With PET-OMat-S (machine-learned potential), we obtain for the (0 0 1) face of Fe8Sn (space group I4/mmm) (5.3 Å film) a surface energy σ of 2.0 J m-2. Calculations on the (1 0 0) face of IrPd3 (space group I4/mmm) (3.9 Å film) with r2SCAN+SOC yield a density of states within about 0.2 eV of the Fermi energy of 1.684 states/eV per atom. With HSE06 hybrid DFT, we obtain for the (1 1 0) face of AlAuTa2 (space group P4mm) (4.0 Å film) a density of states within about 0.2 eV of the Fermi energy of 0.673 states/eV per atom. Calculations on the (1 1 0) face of Al5Ir4Rh (space group P4/mmm) (4.2 Å film) with rMS-RPBEl yield a work function Φ of 4.9 eV.